First-principles data

bare CoSi2(111), ending in a Si-Co-Si trilayer, Cl atom (bonded to In) of intact adsorbed InCl3, coverage 0.91 per nm²
functional: r2SCAN+rVV10
remark: at best metastable, as a reacted form is lower
r(Cl-In): 2.31 angstrom
height above the topmost non-hydrogen atom of the adsorbate-free surface: 4.1 angstrom

clean NiAl(110) surface, Cl atom (bonded to In, and to Al of the surface; one of 2 alike) of intact adsorbed InCl3, coverage 1.08 per nm²
functional: r2SCAN+rVV10
r(Cl-In): 2.64 angstrom
bond length between adsorbate Cl and surface Al: 2.32 angstrom
height above the topmost non-hydrogen atom of the adsorbate-free surface: 2.5 angstrom

bare InP(110), Cl atom (bonded to In of the surface) of reacted Cl2 (split into Cl (on In) and Cl (on P)), coverage 0.68 per nm²
functional: r2SCAN+rVV10
remark: other products may be lower
bond length between adsorbate Cl and surface In: 2.37 angstrom
height above the topmost non-hydrogen atom of the adsorbate-free surface: 1.7 angstrom

hydroxylated α-Al2O3(0001) surface with 15.3 bridging OH groups per nm², Cl atom (bonded to In; accepting an H bond from O; one of 3 alike) of intact adsorbed InCl3, coverage 0.73 per nm²
functional: r2SCAN+rVV10
r(Cl-In): 2.40 angstrom
hydrogen-bond distance to the H of the donor O–H group: 2.08 angstrom
height above the topmost non-hydrogen atom of the adsorbate-free surface: 2.9 angstrom

Cl-terminated Si(100)-(2×1) (one Cl per dimer atom), surface Cl atom (bonded to In of the adsorbate; 2.6 Å above the adsorbate-free surface's top heavy atom) beside reacted InMe3 (split into C2H6ClIn (with Cl from the slab, with no bond to the surface) and CH3 (on Si)), coverage 0.85 per nm²
functional: r2SCAN+rVV10
remark: other products may be lower
Cl(surface)-In(adsorbate) bond distance: 2.40 angstrom